{"compound": "KAlTe2", "space_group": "I4/mcm", "method": "DD-RSH-CAM", "calculated band gap by DD-RSH-CAM [eV]": 2.85}
{"compound": "Sc4SeS4", "space_group": "I4/m, tetragonal", "system": "wavelength: 633, thickness: 10", "method": "r2SCAN, for the best-conducting or the mean polarisation", "energy of the lowest plasmon for the best-conducting or the mean polarisation [eV]": 1.79}
{"compound": "AlB2-type TaB2", "space_group": "P6/mmm", "system": "dilute Cu solute", "method": "r²SCAN", "heat of solution of Cu [eV]": 0.50, "heat of solution of Cu at saturation [eV]": 0.50, "change of volume by one atom of Cu [Å³]": 7.6, "excess of the heat at saturation over that from the element [eV]": 0.00}
{"compound": "CaV4O8", "space_group": "C2/m, monoclinic", "method": "r2SCAN+U", "energy of a vacancy of O in a face [eV]": 3.91}